Calculated properties

Cd1 Pb2 Sn1 Te4 (P4mm, tetragonal), -0.8% (110) biaxial strain; optB88-vdW; density of states within about 0.2 eV of the Fermi level: 0.126 states/eV per atom; energy relative to the unstrained cell: 1.441 meV/atom; mean in-plane stress, positive in tension: -0.859 GPa
As2 Be1 Rb4 (R-3m, rhombohedral), in the Cs4BeAs2 lattice; PBEsol; lowest optical phonon at the zone centre (negative if imaginary): 31.83 cm⁻¹
Hg2Mg2S3Se (Pmm2), on the lattice of Cd2Mg2S3Se; PBEsol; lowest optical phonon at the zone centre (negative if imaginary): 24.48 cm⁻¹
Al6 As1 P5 (P-4m2, tetragonal); GFN1-xTB (tight binding); elastic constant C44: 46.62 GPa; Poisson's ratio (Hill average): 0.279; Vickers hardness (empirical estimate): 5.431 GPa; longitudinal speed of sound in a polycrystal: 6.820 km/s; transverse speed of sound in a polycrystal: 3.774 km/s; elastic Debye temperature: 450.4 K
TiGe3C4 (P3m1); PBEsol on HSE06 bands + spin-orbit coupling; electron mobility at 300 K (mean over directions): 186.5 cm²/(V s); electron mobility at 300 K (in the basal plane): 279.3 cm²/(V s); electron mobility at 300 K (along c): 0.904 cm²/(V s); hole mobility at 300 K (mean over directions): 130.5 cm²/(V s); hole mobility at 300 K (in the basal plane): 186.7 cm²/(V s); hole mobility at 300 K (along c): 18.21 cm²/(V s)
MgTaN2 (P4/mmm); r2SCAN; volume: 10.1 Å³/atom
Ag1 Li1 Pd2 Ti2 (Amm2, orthorhombic); MACE-MPA-0 (machine-learned potential); shear modulus (Hill average): 36.75 GPa; Young's modulus (Hill average): 99.39 GPa; Poisson's ratio (Hill average): 0.352; longitudinal speed of sound in a polycrystal: 4.686 km/s; transverse speed of sound in a polycrystal: 2.237 km/s; elastic Debye temperature: 297.5 K
chromium nitride (P-6m2, hexagonal); HSE06; density of states within about 0.2 eV of the Fermi level: 0.421 states/eV per atom; mean Fermi velocity: 6.523 10⁵ m/s
rutile vanadium dioxide (P4_2/mnm, tetragonal); r2SCAN; lattice constant a: 4.540 Å; lattice constant c: 2.830 Å; density: 4.721 g/cm³; mean distance to the nearest neighbour: 1.910 Å; shortest distance from V to its first shell of neighbours: 1.910 Å; longest distance from V to its first shell of neighbours: 1.928 Å; vs observed: a = 4.54 Å (rutile, X-ray diffraction), density 4.65 g/cm³ (tetragonal, theoretical density)
GaAlBiSb (Cc); PBEsol; transverse speed of sound in a polycrystal: 2.096 km/s; elastic Debye temperature: 222.6 K
lithium aluminum telluride (P3m1, trigonal); HSE06; computed smallest direct gap: 1.821 eV
Zn4SSe3 (Cm), -1.5% biaxial strain in the (001) plane; r2SCAN; longest distance from S to its first shell of neighbours: 2.356 Å; strain normal to the (001) plane: 1.476 %
Ca1 O2 S1 Sn1 (P4mm, tetragonal); LAK (remark: doubtful); hole mass (harmonic mean over directions): 1.218 m_e
Cs1 F6 Pt1 Rb1 (P312, trigonal); PBEsol; bulk modulus: 13 GPa
Ag1 Au1 Sn1 (R-3m, rhombohedral); AM05; density of states within about 0.2 eV of the Fermi level: 0.310 states/eV per atom
europium oxychloride (R-3m, rhombohedral); r2SCAN (remark: without LO-TO splitting); highest zone-center phonon frequency: 440 cm-1
F6 I1 Rb1 (R-3, rhombohedral); PBEsol (remark: without LO-TO splitting); highest zone-center phonon frequency: 558 cm-1
MnP-type WP (Pnma), +1% biaxial strain in the (010) plane; PET-OMat-S (machine-learned potential); lowest optical phonon at the zone centre (negative if imaginary): 105.1 cm⁻¹
Al1 Ga1 In2 P4 (Cm, monoclinic); r²SCAN+D4; static dielectric constant: 11.4
Fe2IrZn (P4/mmm); PBEsol; bulk modulus: 207 GPa
Pb1 Se2 Sn1 (Pmmn, orthorhombic); PBEsol; volume: 27.2 Å³/atom
In4 S2 Se1 Te3 (P1, triclinic), +2% (010) biaxial strain; HSE06; computed smallest direct gap: 1.907 eV; energy relative to the unstrained cell: 2.458 meV/atom; mean in-plane stress, positive in tension: 0.570 GPa
C2 Li1 Lu1 O6 (R-3, rhombohedral), ε_[0001] = +1.6%, uniaxial; PBEsol; volume: 10.5 Å³/atom
Au1 La1 O1 Se1 (P4/nmm, tetragonal); PBEsol; formation energy: -1.90 eV/atom
Au2 Mg1 O2 Se2 Sr2 (I4/mmm, tetragonal); MN15; computed band gap: 2.55 eV
Al4 As4 Ga1 Sb1 (Imm2, orthorhombic); r2SCAN; density: 4.129 g/cm³; mean distance to the nearest neighbour: 2.487 Å; lattice constant a: 4.087 Å; lattice constant b: 4.088 Å; lattice constant c: 28.85 Å; mean distance from the Ga site to its 4 nearest neighbours: 2.477 Å
Ba2 Ge1 O6 Zr1 (Fm-3m, cubic), in the Ba2ZrSnO6 lattice; WC; computed band gap: 2.83 eV
Be1 Bi1 Li1 (P6_3mc, hexagonal); r²SCAN+D3(BJ); volume: 18.0 Å³/atom
LaMnNbO6 (P312); PET-OMat-S (machine-learned potential) (remark: without LO-TO splitting); highest zone-center phonon frequency: 697 cm-1
Cu1 Li1 Mg2 O8 V2 (Amm2, orthorhombic); LDA (remark: doubtful: it includes the strain energy of another functional's geometry); formation energy: -2.60 eV/atom
Cd1 Mg1 O3 Zn1 (P3m1, trigonal); mBJ; hole mass (harmonic mean over directions): 1.325 m_e
InSn (P4/mmm), at 1 GPa; optB88-vdW; volume: 28.5 Å³/atom